Q: What does HSE06 on r2SCAN geometries give for an In atom (bonded to 6 O; 3.74 Å from the defect) at an O vacancy holding one H (charge -1; as H on metal; the missing O was bonded to 1 In, 1 Ga and 1 Zn; nearest metals In at 1.5 Å, Ga at 1.7 Å, Zn at 1.9 Å, Zn at 3.4 Å and Zn at 3.4 Å) in low-density amorphous InGaZnO4 (5.24 g/cm³) (remark: such values missed their lab check, which had only other elements; a learned potential made the glass; metals trap two of the electrons, and in HSE06 such forms are almost never as stable as charge +1)?
A: The ¹¹⁵In C_Q is 173 MHz.